PbTe<sub>3</sub> (lead telluride) (P4/mmm, tetragonal), constrained to the SnTe<sub>3</sub> lattice by MS-PBEl (remark: doubtful: the k-mesh, or the interpolation on it, may be too coarse) -> N(E) within ~0.2 eV of E<sub>F</sub> 0.412 states/eV per atom, average band velocity magnitude at E<sub>F</sub> 11.17 10⁵ m/s
elemental silicon (C2/m, monoclinic), +1.5% biaxial strain parallel to (001) by AM05 (remark: doubtful: the gap is so narrow that the bands may be crossed or inverted) -> calculated E<sub>gap</sub> 0.1 eV [lab value: unstrained Si (phase not stated): band gap 1.12 eV (298 K, indirect, bulk)]
MgSc<sub>2</sub>HfO<sub>6</sub> (magnesium scandium hafnium oxide) (R3, rhombohedral) by r2SCAN -> K<sub>0</sub> 175 GPa
Mo-Ti-Al compound MoTi<sub>2</sub>Al (Fm-3m, cubic) by HSE06 -> N(E) within ~0.2 eV of E<sub>F</sub> 0.520 states/eV per atom, average band velocity magnitude at E<sub>F</sub> 3.961 10⁵ m/s
BaCd2O3 (Immm) by r²SCAN+rVV10 -> calculated direct band gap 1.076 eV
K2NiF4-type calcium orthosilicate (I4/mmm, tetragonal), [001], [100] shear strain component = +1.5% by PBEsol -> calculated E<sub>gap</sub> 4.3 eV
SnZrCl<sub>6</sub> (tin zirconium chloride) (R-3, rhombohedral) by PBEsol -> CBM effective mass 0.63 m_0
Ti2Ge5C7 (R3m), -1.2% biaxial strain in the (0001) plane by r2SCAN (remark: without LO-TO splitting) -> highest phonon wavenumber at q = 0 (without LO–TO splitting) 786 cm⁻¹
Cd-Al compound CdAl<sub>5</sub> (P-1, triclinic) by MS-B86bl -> atomic volume 18 Å³ per atom
In<sub>6</sub>NP<sub>4</sub>As (R3, rhombohedral), +2% biaxial strain parallel to (0001) by GFN1-xTB (tight binding) -> lowest zone-centre optic mode frequency (negative when imaginary) 43.66 cm⁻¹
Y-Rh-Al compound YRhAl<sub>5</sub> (P4/mmm, tetragonal) by PBEsol -> K<sub>0</sub> 101 GPa
Ag<sub>2</sub>HgGeSe<sub>2</sub>Te<sub>2</sub> (Fmm2, orthorhombic), constrained to the Ag<sub>2</sub>HgSnSe<sub>2</sub>Te<sub>2</sub> lattice by LDA -> calculated E<sub>gap</sub> 0.0 eV
Cr-Zn compound Cr<sub>4</sub>Zn (I4/m, tetragonal) by PBEsol (remark: without LO-TO splitting) -> highest phonon wavenumber at q = 0 (without LO–TO splitting) 314 cm⁻¹
Ca<sub>2</sub>CuO<sub>2</sub>I (R-3m, rhombohedral) by PBEsol -> lowest zone-centre optic mode frequency (negative when imaginary) 67.14 cm⁻¹, ε<sub>∞</sub> (isotropic average) 4.579, average lattice thermal conductivity at 300 K 4.892 W m-1 K-1, phonon thermal conductivity κ<sub>ph</sub> in the plane normal to c at 300 K 5.583 W m-1 K-1, phonon thermal conductivity along the c-axis at 300 K 3.511 W m-1 K-1, mean phonon thermal conductivity κ<sub>ph</sub> at 300 K, excluding phonon-isotope scattering 4.934 W m-1 K-1
Al<sub>4</sub>P<sub>3</sub>Sb (Amm2, orthorhombic), -3.6% uniaxial deformation along [100] by HSE06 -> calculated E<sub>gap</sub> 0.5 eV
HfPtPdZn (I-4m2) by r²SCAN+rVV10 -> atomic volume 16 Å³ per atom
Ca<sub>6</sub>S<sub>5</sub> (calcium sulfide) (C2/m, monoclinic) by HSE06 -> mean bond length at the S site for 6-fold coordination 2.843 Å
MgNiO<sub>2</sub> (magnesium nickel oxide) (P4/mmm, tetragonal) by r²SCAN+rVV10 -> magnetization M 0.5 μ_B/atom
Nb-W-Cr compound NbWCr<sub>2</sub> (Fm-3m, cubic) by LAK -> calculated E<sub>gap</sub> 0.0 eV
PdTl2Br6 (Fm-3m) by HSE06 -> atomic volume 32 Å³ per atom
FrBiCl<sub>6</sub> (francium bismuth chloride) (R-3, rhombohedral) by SOGGA (remark: doubtful) -> CBM effective mass 1.03 m_0
LiBaAgVSe<sub>4</sub> (I-4, tetragonal) by PBEsol+SOC -> magnetization M 0.1 μ_B/atom
K<sub>2</sub>TlVSe<sub>4</sub> (potassium thallium vanadium selenide) (I-42m, tetragonal), +2% strain along [001], no Poisson relaxation by r2SCAN (remark: without LO-TO splitting) -> highest phonon wavenumber at q = 0 (without LO–TO splitting) 371 cm⁻¹
Ta-Cr compound Ta<sub>3</sub>Cr (P4/mmm, tetragonal), constrained to the Ta<sub>3</sub>W lattice by r2SCAN (remark: doubtful: the cells may be in different spin or electronic states, so their differences needn't come from the stated change) -> magnetization M 0.4 μ_B/atom
cobalt monoboride (Cmcm, orthorhombic) by MACE-MPA-0 (machine-learned potential) (remark: without LO-TO splitting) -> highest phonon wavenumber at q = 0 (without LO–TO splitting) 671 cm⁻¹
Cs<sub>2</sub>LiTlCl<sub>6</sub> (cesium lithium thallium chloride) (Fm-3m, cubic), +1% biaxial strain parallel to (001) by HISS -> calculated direct band gap 3.405 eV
Mg<sub>2</sub>SnSe<sub>4</sub> (magnesium tin selenide) (I-42m, tetragonal) by MS-PBEl -> heat of formation -0.9 eV per atom
GaAl3N3As (Cm) by TM -> N(E) within ~0.2 eV of E<sub>F</sub> 0.090 states/eV per atom
MoAgNi2 (Pmm2), on the lattice of MoRuNi2 by r2SCAN -> average nearest-neighbor distance 2.538 Å, mean distance between the silver site and the 12 closest atoms 2.613 Å
B<sub>5</sub>N<sub>2</sub>P<sub>2</sub>Sb (R3m, rhombohedral) by PET-OMat-S (machine-learned potential) -> K<sub>0</sub> 157 GPa
Co-Cu compound CoCu<sub>2</sub> (C2/m, monoclinic) by PBEsol -> atomic volume 11 Å³ per atom
K2NaBi (P63/mmc) by MACE-MPA-0 (machine-learned potential) -> heat of formation -0.4 eV per atom